| compound | space group | case | method | remark | result |
|---|---|---|---|---|---|
| empty Mo site on the Si-terminated C11b MoSi₂(001) surface | - | unreconstructed, termination with the lowest surface energy | RPBE | not checked against measurements; this ideal face wouldn't be stable in equilibrium; may not be converged with the cell's size | effective formation energy (against the bulk, stoichiometric crystal at 300 °C) 0.16 eV |
| monoclinic ZrO2 | P21/c | C on O's site next to Ga on Zr's site, charge 0, spin 1/2, on the O site with 3 Zr at a mean 2.09 Å, about C1 symmetry, nucleus: Zr with 7 O at 2.05 to 2.30 Å and 1 C at 2.76 Å, 2.76 Å from the atom with the most spin | PBEsol on HSE06 geometries | this charge is never the stable one; the isotropic part is numerically unsure by about 3 MHz; the isotropic part lacks core polarization | isotropic ⁹¹Zr hyperfine coupling a 10.2 MHz |